Relaxed structures from a DFT study of Ruddlesden-Popper Ba3Hf2O7; (001) film at 0% biaxial strain

They can include metastable forms, forms that only their symmetry keeps from distorting, and reference structures, such as a clean host or a free molecule. Many lattices were held, and may come from another functional. Learned potentials proposed many of the starting structures, and made any amorphous part.

A crystal, started in the Ruddlesden–Popper n = 2 structure (Ba3Hf2O7), relaxed in LDA while clamped as a (001) film:
{"group": "I4/mmm", "cell": {"a": 4.124, "c": 21.445}, "sites": [["Ba", "2a", 0, 0, 0], ["Ba", "4e", 0, 0, 0.186], ["Hf", "4e", 0, 0, 0.4028], ["O", "2b", 0, 0, 0.5], ["O", "4e", 0, 0, 0.3065], ["O", "8g", 0, 0.5, 0.096]]}
